First-principles data

| Crystal | Space group | Case | Theory | Result |
|---|---|---|---|---|
| TiMnV$_4$Mo$_2$ | Pmmn | m/n superlattice, m = 2, n = 2 | DFT (r2SCAN) | mean atomic volume 13.9 A^3/atom |
| AgNiIn$_2$ | P$\bar{6}$m2 | - | SOGGA | computed band gap 0.00 eV |
| Ta$_3$Ni$_2$ | I4/mmm | - | DFT (r2SCAN) | mean atomic volume 15.1 A^3/atom |
| ordered Sn$_{0.5}$Si$_{0.5}$O$_2$ | I$\bar{4}$m2 | - | DFT (PBEsol) | mean atomic volume 11.2 A^3/atom |